Computed values

Q: What does r2SCAN meta-GGA give for Sc4Ir2Cu in R-3m?
A: The Sc–Ir nearest-neighbor distance is 2.73 Å and the Sc–Cu nearest-neighbor distance is 2.80 Å.

Task: estimate the r2SCAN meta-GGA result for Ag2Zn3 in Immm.
Answer: volume-normalized absorption cross section of a small nanosphere in water (400–700 nm) 10 μm²/μm³ and volume-normalized absorption cross section of a small nanosphere in water (700–1350 nm) 1.6 μm²/μm³

Q: What does r2SCAN meta-GGA give for Sr2Zn3In in Cm?
A: The interband part of Im ε(ω) at a photon energy of 0.5 eV is 67, the interband part of Im ε(ω) at a photon energy of 0.75 eV is 48, the interband part of Im ε(ω) at a photon energy of 1 eV is 38, the interband part of Im ε(ω) at a photon energy of 1.25 eV is 24, the interband part of Im ε(ω) at a photon energy of 1.5 eV is 24 and the interband part of Im ε(ω) at a photon energy of 2 eV is 19.

Task: estimate the r2SCAN meta-GGA result for La8RuIn2 in C2/m.
Answer: volume-normalized absorption cross section of a small nanosphere in water (400–700 nm) 14 μm²/μm³ and volume-normalized absorption cross section of a small nanosphere in water (700–1350 nm) 4.2 μm²/μm³

Q: What does r2SCAN meta-GGA give for Rh2PtSn2 in Cmc21?
A: The DOS(EF) (with SOC) is 0.43 per eV per atom.

Task: estimate the r2SCAN meta-GGA result for Sc4Co3Ga in P4/mmm.
Answer: number of 3d electrons per scandium atom in filled states 1.9, occupied Sc 3d band centre relative to EF -1.77 eV, number of 3d electrons per cobalt atom in filled states 7.8, occupied Co 3d band centre relative to EF -1.97 eV, number of 4s electrons per gallium atom in filled states 1.3 and occupied Ga 4s band centre relative to EF -6.62 eV

Task: estimate the r2SCAN meta-GGA result for Ca3Y4S8 in C2/m.
Answer: real part of the relative permittivity at 633 nm 2.0 and optical dielectric constant (imaginary part, 633 nm) 0.58

Q: What does r2SCAN meta-GGA give for Sc4Co3In in P4/mmm?
A: The shear modulus G is 61.0 GPa, the elastic modulus is 150 GPa, the Poisson's ratio (μ) is 0.23, the ρ is 5.64 g/cm3, the bulk modulus is 90.8 GPa and the universal anisotropy index A^U is 0.14.